Computed values

[HSE06+D3] triclinic C8H8O2S2 in P-1: electron band mass = 3.53 m0
[MS0] monoclinic Ti4C2SnPb in P2/m: mean atomic volume = 15.3 Å³/atom
[DFT (PBEsol)] trigonal MgMoF6 in P-31c, -1.6% biaxial strain in the (0001) plane: mean atomic volume = 12.7 Å³/atom
[DFT (PBEsol)] triclinic CuPtF6 in P-1: enthalpy of formation = -1.40 eV per atom
[HSE12s] tetragonal La5Cd2Sn in I4/mcm, -3.6% biaxial strain in the (001) plane, other dimensions held: calculated electronic band gap = 0.00 eV
[DFT (PBEsol)] tetragonal Nb3W4Mo in P4/mmm (remark: without LO-TO splitting): highest-frequency Γ mode without LO–TO splitting = 277 cm-1
[r2SCAN+D3(BJ)] orthorhombic N in Immm, at 4.5 GPa: electron band mass = 1.33 m0
[TPSS] hexagonal Ti5Sn3 in P6_3/mcm (remark: doubtful: it includes the strain energy of another functional's geometry): enthalpy of formation = -0.41 eV per atom
[DFT (PBEsol)] rhombohedral PbZnSSe in R3m: mean atomic volume = 26.9 Å³/atom
[HSE06 hybrid DFT] tetragonal TiRuIr2 in P4/mmm: density of states within about 0.2 eV of the Fermi energy = 0.681 states/eV per atom, average v_F = 6.182 10⁵ m/s
[PET-OMat-S (machine-learned potential)] tetragonal Ni3Al in I4/mmm: mean atomic volume = 11.3 Å³/atom
[DFT (PBEsol)] HfTiFe3Sb2 in Cm, Cm order: mean atomic volume = 15.2 Å³/atom
[MACE-MPA-0 (machine-learned potential)] trigonal BaNbSb2O8 in P-3m1 (remark: without LO-TO splitting): highest-frequency Γ mode without LO–TO splitting = 786 cm-1
[DFT-LDA] tetragonal MgVF6 in P4/mmm, P4/mmm order with 67% unlike pairs (remark: doubtful: it includes the strain energy of another functional's geometry): relative energy E_rel (reference: Fm-3m ordering) = 40.22 meV atom⁻¹
[rev-vdW-DF2] orthorhombic SnBr2 in Pnma, +3% uniaxial strain along [001], other dimensions held (remark: doubtful): directionally averaged hole effective mass (harmonic mean) = 2.161 m0
[WC] hexagonal Y3InN2 in P6_3/mmc, at 16 GPa: density of states within about 0.4 eV of the Fermi energy = 0.408 states/eV per atom
[r2SCAN meta-GGA] monoclinic Ti4Mo3 in C2/m, +1.5% biaxial strain in the (100) plane: strain-induced change in total energy = 4.153 meV atom⁻¹, ⟨σ_∥⟩ (tension positive) = 2.904 GPa
[DFT-LDA] hexagonal TaTe2 in P-6m2: density of states within about 0.4 eV of the Fermi energy = 0.701 states/eV per atom
[r2SCAN+rVV10] Cd2SnCuO4 in Imm2: density of states within about 0.2 eV of the Fermi energy = 0.259 states/eV per atom
[SCAN] trigonal In2Al4P5Sb in P3m1 (remark: doubtful: it includes the strain energy of another functional's geometry): enthalpy of formation = -0.50 eV per atom
[r2SCAN meta-GGA] trigonal RbCuAlF6 in P312: lattice parameter along the a axis = 5.152 Å, c = 6.046 Å, crystal density = 3.466 g/cm^3, mean NN distance = 1.947 Å
[HSE06 hybrid DFT] orthorhombic Ti2NbNi3Cu3Al3 in Imm2, at 5 GPa: mean atomic volume = 12.8 Å³/atom
[r2SCAN+rVV10] orthorhombic SnPSe in Pnna: directionally averaged hole effective mass (harmonic mean) = 0.516 m0
[Stillinger-Weber (force field)] triclinic ordered CdSe0.5S0.25Te0.25 in P1, P1 order with 80% unlike pairs: G_VRH = 29.39 GPa, Young's modulus (Voigt–Reuss–Hill average) = 74.20 GPa, ω_max(Γ) of the simulation cell = 347.7 cm-1, relative energy E_rel (reference: Cm ordering) = -6.229 meV atom⁻¹, Poisson's ratio (Hill) = 0.263, longitudinal sound speed in the polycrystalline material = 4.035 km s⁻¹
[DFT-LDA] monoclinic ordered SnS1.5Te0.25Se0.25 in Pm: density of states within about 0.4 eV of the Fermi energy = 0.282 states/eV per atom
[TM] tetragonal CdCuTiSe4 in I-4: mean atomic volume = 24.7 Å³/atom
[RPA@r2SCAN] TiW2Cu in P4mm: enthalpy of formation = 0.13 eV per atom
[r2SCAN+D3(BJ)] triclinic C14H10Bi4 in P-1 (remark: doubtful: the k-mesh, or the interpolation on it, may be too coarse): mean atomic volume = 13.4 Å³/atom
[r2SCAN meta-GGA] rhombohedral Ag5PdAl9 in R3: density of states within about 0.4 eV of the Fermi energy = 0.248 states/eV per atom
[PET-OMat-S+D3(BJ) (machine-learned potential)] monoclinic FeNb2S6 in Cm, +1.6% uniaxial strain along [010]: mean atomic volume = 17.5 Å³/atom
[PBEsol+DMFT] monoclinic ZrMnO4 in P2_1/c: largest lasting magnetic moment of any d shell in the paramagnetic regime = 2.973 Bohr magnetons, highest instantaneous on-site magnetic moment of the d electrons = 3.172 Bohr magnetons
[r2SCAN+rVV10] orthorhombic ordered Sn0.5Si0.5C3 in Amm2, +1% uniaxial strain along [010] (remark: doubtful: the k-mesh, or the interpolation on it, may be too coarse): optical reflectance for 589 nm light = 13.04 %, refractive index at 589 nm = 1.563, extinction coefficient at 589 nm = 0.787